Computed values

formula; space group; system; method; remark; E_form [eV]
As2OS2; P1; neutral As self-interstitial, pure-element reservoirs, 30-atom supercell; rVV10; -; 1.7
LaAgCuZn3; P-6m2; neutral Cu vacancy, pure-element reservoirs, 36-atom supercell; r2SCAN+SOC; doubtful: it includes the strain energy of another functional's geometry; 0.7
CaPd4Al6; P-6m2; neutral Al self-interstitial, pure-element reservoirs, 33-atom supercell; r2SCAN+SOC; doubtful: it includes the strain energy of another functional's geometry; 1.2
CsSc2F7; Cmmm; neutral F interstitial, 30-atom cell, from the pure elements; SevenNet-0+D3(BJ) (machine-learned potential); -; -0.5
Y3Ru3Ga8; C2/m; neutral Y vacancy (12-fold site), 28-atom cell, from the pure elements; DFT-PBEsol; -; 4.2
TiMo3S4Se4; P3m1; neutral Se vacancy (site 1 of 4), pure-element reservoirs, 36-atom supercell; SCAN+rVV10; doubtful: it includes the strain energy of another functional's geometry; 3.0
Ge6SiC; R3m; neutral Si vacancy, pure-element reservoirs, 32-atom supercell; DFT-HSE06; doubtful: it includes the strain energy of another functional's geometry; 3.4
HfTa2Si2; P4/mbm; neutral Hf vacancy, pure-element reservoirs, 30-atom supercell; DFT-PBEsol; -; 3.6
Sc3In5; Cmmm; neutral In vacancy (site 1 of 3), 32-atom cell, Sc-rich; DFT-HSE06; doubtful: it includes the strain energy of another functional's geometry; 0.2
Mg9LaRh3; P-1; neutral Rh vacancy (next to 10 Mg), pure-element reservoirs, 26-atom supercell; rev-vdW-DF2; doubtful: it includes the strain energy of another functional's geometry; 1.8
TaWSSe3; P3m1; neutral Ta vacancy (next to 6 Se), pure-element reservoirs, 36-atom supercell; DFT-r2SCAN; doubtful: it includes the strain energy of another functional's geometry; 4.4
Nb2WMo; P4/mmm; neutral C interstitial, 32-atom cell, from the pure elements; DFT-HSE06; doubtful: it includes the strain energy of another functional's geometry; -0.2
SrPdRhGe2; P4/nmm; neutral Ge-on-Pd antisite, 30-atom cell, from the pure elements; DFT-r2SCAN; doubtful; 0.8
Sr4Sn2Bi5; P-1; neutral Bi vacancy (site 3 of 3), pure-element reservoirs, 33-atom supercell; DFT-PBEsol; -; 0.7
Yb4Bi3; I-43d; neutral C interstitial, 28-atom cell, Yb-rich; DFT-HSE06; doubtful: it includes the strain energy of another functional's geometry; 4.0
Ba2LaNbO6; P21/c; neutral Nb antisite on the La site, pure-element reservoirs, 40-atom supercell; r2SCAN+rVV10; doubtful: it includes the strain energy of another functional's geometry; 3.2